compound & system & method & remark & result \\
\hline
Ti in place of one Ta atom 0.8 Å below the Si-terminated TaSi2(10-12) surface & - & rev-vdW-DF2 & - & height of Ti above the clean surface's top atoms -0.74 Å; displacement of Ti from the lattice site 0.04 Å; distance from Ti to the nearest Si 2.54 Å; Bader charge of Ti 1.12 e; largest displacement of a host atom 0.05 Å \\
Ti in place of one Si atom 0.5 Å below the Si-terminated tetragonal MoSi2(112) surface & Ti relaxes off the site & rev-vdW-DF2 & - & height of Ti above the clean surface's top atoms 0.29 Å; displacement of Ti from the lattice site 1.32 Å; distance from Ti to the nearest Si 2.46 Å; distance from Ti to the nearest Mo 2.70 Å; Bader charge of Ti 1.07 e; largest displacement of a host atom 1.08 Å \\
single Ti-for-Al substitution 4.4 Å under the mixed Al–Ir termination of IrAl(110) & - & rev-vdW-DF2 & - & height of Ti above the clean surface's top atoms -4.35 Å; displacement of Ti from the lattice site 0.05 Å; distance from Ti to the nearest Ir 2.55 Å; distance from Ti to the nearest Al 2.99 Å; Bader charge of Ti 1.46 e; largest displacement of a host atom 0.08 Å \\
Ti_Si in ScSi(010) (Sc-terminated, site depth 2.1 Å) & axes c < a < b, Ti relaxes off the site & rev-vdW-DF2 & a host atom moved far off its site & height of Ti above the clean surface's top atoms -1.36 Å; displacement of Ti from the lattice site 1.04 Å; distance from Ti to the nearest Si 2.51 Å; distance from Ti to the nearest Sc 2.76 Å; Bader charge of Ti 0.01 e; largest displacement of a host atom 1.42 Å \\
Ti_Ta in Al3Ta(110) (Al-terminated, site depth 1.3 Å) & - & rev-vdW-DF2 & - & height of Ti above the clean surface's top atoms -1.21 Å; displacement of Ti from the lattice site 0.05 Å; distance from Ti to the nearest Al 2.70 Å; Bader charge of Ti 0.82 e; largest displacement of a host atom 0.04 Å \\
Ti-doped W(100) (one substitutional dopant, site 3.1 Å below the surface) & - & rev-vdW-DF2 & - & height of Ti above the clean surface's top atoms -3.07 Å; displacement of Ti from the lattice site 0.01 Å; distance from Ti to the nearest W 2.73 Å; Bader charge of Ti 1.12 e; largest displacement of a host atom 0.02 Å \\
Ti substituting for one Si atom in the outermost atomic layer of Si-terminated IrSi(011) & axes chosen so that b < a < c & rev-vdW-DF2 & - & height of Ti above the clean surface's top atoms 0.38 Å; displacement of Ti from the lattice site 0.40 Å; distance from Ti to the nearest Ir 2.49 Å; distance from Ti to the nearest Si 2.76 Å; Bader charge of Ti 1.29 e; largest displacement of a host atom 0.21 Å \\
Ti in place of one Ru atom 0.7 Å below the Ru(10-10) surface & - & rev-vdW-DF2 & - & height of Ti above the clean surface's top atoms -0.65 Å; displacement of Ti from the lattice site 0.04 Å; distance from Ti to the nearest Ru 2.64 Å; Bader charge of Ti 1.23 e; largest displacement of a host atom 0.06 Å \\